| crystal | symmetry | case | method | computed Eg (direct) [eV] |
|---|---|---|---|---|
| orthorhombic Ba2ScNbO6 | Amm2 | (010) biaxial strain, ε = -4.5% | hybrid DFT (HSE06) | 2.204 |
| tetragonal Cs2InCl5 | P4/mmm | -1% uniaxial deformation along [100] | DFT (LDA) | 2.958 |